DFT results

Within r2SCAN + Boltzmann transport with electron-phonon scattering, Au [Fm-3m] (remark: this method missed its lab check on Hall coefficients for a constant mean free path) is found to have an ordinary low-field Hall coefficient RH at 295 K (negative for electrons) of -0.805 ×10⁻¹⁰ m³/C and a lattice-scattering-limited Hall mobility at 295 K of 29 cm²/Vs.

epsilon-dititanium nitride [P42/mnm] (r2SCAN structure) was studied in LAK + Boltzmann transport with a constant mean free path (remark: the same calculation in r2SCAN missed its lab check; so anisotropic that a polycrystal's value can lie far from the mean), where its ordinary low-field Hall coefficient RH for B ∥ a at 295 K (negative for electrons) equals -2.50 ×10⁻¹⁰ m³/C, its normal Hall coefficient at 295 K in a weak magnetic field parallel to c (negative for n-type conduction) equals 12.5 ×10⁻¹⁰ m³/C and its orientation-averaged normal Hall coefficient at 295 K (low field, negative for n-type conduction) equals 2.49 ×10⁻¹⁰ m³/C.

Within r2SCAN with spin–orbit coupling + Boltzmann transport with a constant mean free path, O4PbPt2 [P-1] (r2SCAN structure, axes a < b < c) (remark: the same calculation in r2SCAN missed its lab check; so anisotropic that a polycrystal's value can lie far from the mean) is found to have an orientation-averaged normal Hall coefficient at 295 K (low field, negative for n-type conduction) of -2.34 ×10⁻¹⁰ m³/C.

Within r2SCAN + Boltzmann transport with a constant relaxation time, IrNbSi [Pnma] (r2SCAN structure, axes b < a < c) (remark: this method missed its lab check on Hall coefficients for a constant mean free path; a component's sign depends on the scattering that is assumed) is found to have an ordinary low-field Hall coefficient RH for B ∥ a at 295 K (negative for electrons) of -3.90 ×10⁻¹⁰ m³/C, an ordinary Hall coefficient for B ∥ b and ωcτ ≪ 1 at 295 K (RH < 0 for electrons) of -0.568 ×10⁻¹⁰ m³/C, a normal Hall coefficient at 295 K in a weak magnetic field parallel to c (negative for n-type conduction) of -16.6 ×10⁻¹⁰ m³/C and an orientation-averaged normal Hall coefficient at 295 K (low field, negative for n-type conduction) of -7.03 ×10⁻¹⁰ m³/C.

Li2PtSb [F-43m] (r2SCAN structure) was studied in HSE06 + Boltzmann transport with a constant mean free path (remark: the same calculation in r2SCAN missed its lab check), where its ordinary low-field Hall coefficient RH at 295 K (negative for electrons) equals 2.54 ×10⁻¹⁰ m³/C.

Bi2S6Ta3 [P63/mcm] (r2SCAN structure) was studied in PBEsol + Boltzmann transport with a constant mean free path (remark: the same calculation in r2SCAN missed its lab check), where its ordinary low-field Hall coefficient RH for B ∥ a at 295 K (negative for electrons) equals 9.63 ×10⁻¹⁰ m³/C, its normal Hall coefficient at 295 K in a weak magnetic field parallel to c (negative for n-type conduction) equals 27.9 ×10⁻¹⁰ m³/C and its orientation-averaged normal Hall coefficient at 295 K (low field, negative for n-type conduction) equals 15.7 ×10⁻¹⁰ m³/C.

Within HSE06 + Boltzmann transport with a constant mean free path, Ca5Ir [Pnma] (r2SCAN structure, axes c < a < b) (remark: the same calculation in r2SCAN missed its lab check) is found to have an ordinary low-field Hall coefficient RH for B ∥ a at 295 K (negative for electrons) of -9.45 ×10⁻¹⁰ m³/C, an ordinary Hall coefficient for B ∥ b and ωcτ ≪ 1 at 295 K (RH < 0 for electrons) of -4.71 ×10⁻¹⁰ m³/C, a normal Hall coefficient at 295 K in a weak magnetic field parallel to c (negative for n-type conduction) of -5.68 ×10⁻¹⁰ m³/C and an orientation-averaged normal Hall coefficient at 295 K (low field, negative for n-type conduction) of -6.61 ×10⁻¹⁰ m³/C.

Within HSE06 + Boltzmann transport with a constant relaxation time, Al3LuNi2 [P6/mmm] (r2SCAN structure) (remark: the same calculation in r2SCAN missed its lab check on Hall coefficients for a constant mean free path; the mean Hall coefficient's sign depends on the scattering that is assumed) is found to have an ordinary low-field Hall coefficient RH for B ∥ a at 295 K (negative for electrons) of 3.21 ×10⁻¹⁰ m³/C, a normal Hall coefficient at 295 K in a weak magnetic field parallel to c (negative for n-type conduction) of -4.07 ×10⁻¹⁰ m³/C and an orientation-averaged normal Hall coefficient at 295 K (low field, negative for n-type conduction) of 0.787 ×10⁻¹⁰ m³/C.

Within r2SCAN + Boltzmann transport with a constant mean free path, In5Bi3 [I4/mcm] (r2SCAN structure) (remark: this method missed its lab check; without dispersion, so weakly bound layers or chains may lie too far apart; a component's sign depends on the scattering that is assumed; may not be converged; the bands' parts of the mean Hall coefficient nearly cancel, so unequal scattering could change even its sign) is found to have an ordinary low-field Hall coefficient RH for B ∥ a at 295 K (negative for electrons) of -3.35 ×10⁻¹⁰ m³/C, a normal Hall coefficient at 295 K in a weak magnetic field parallel to c (negative for n-type conduction) of -0.064 ×10⁻¹⁰ m³/C and an orientation-averaged normal Hall coefficient at 295 K (low field, negative for n-type conduction) of -2.26 ×10⁻¹⁰ m³/C.

L21 Au2InZr (r2SCAN structure) was studied in PBEsol + Boltzmann transport with a constant mean free path (remark: the same calculation in r2SCAN missed its lab check), where its ordinary low-field Hall coefficient RH at 295 K (negative for electrons) equals -4.43 ×10⁻¹⁰ m³/C.

Within HSE06 + Boltzmann transport with a constant mean free path, Au3Lu [Pmmn] (r2SCAN structure, axes a < c < b) (remark: the same calculation in r2SCAN missed its lab check; the mean Hall coefficient's sign depends on the scattering that is assumed) is found to have an ordinary low-field Hall coefficient RH for B ∥ a at 295 K (negative for electrons) of -0.668 ×10⁻¹⁰ m³/C, an ordinary Hall coefficient for B ∥ b and ωcτ ≪ 1 at 295 K (RH < 0 for electrons) of 0.362 ×10⁻¹⁰ m³/C, a normal Hall coefficient at 295 K in a weak magnetic field parallel to c (negative for n-type conduction) of 2.10 ×10⁻¹⁰ m³/C and an orientation-averaged normal Hall coefficient at 295 K (low field, negative for n-type conduction) of 0.597 ×10⁻¹⁰ m³/C.

LuCu2 [Imma] (r2SCAN structure, axes a < b < c) was studied in LAK + Boltzmann transport with a constant relaxation time (remark: the same calculation in r2SCAN missed its lab check on Hall coefficients for a constant mean free path), where its ordinary low-field Hall coefficient RH for B ∥ a at 295 K (negative for electrons) equals -0.466 ×10⁻¹⁰ m³/C, its ordinary Hall coefficient for B ∥ b and ωcτ ≪ 1 at 295 K (RH < 0 for electrons) equals 0.080 ×10⁻¹⁰ m³/C, its normal Hall coefficient at 295 K in a weak magnetic field parallel to c (negative for n-type conduction) equals 1.35 ×10⁻¹⁰ m³/C and its orientation-averaged normal Hall coefficient at 295 K (low field, negative for n-type conduction) equals 0.321 ×10⁻¹⁰ m³/C.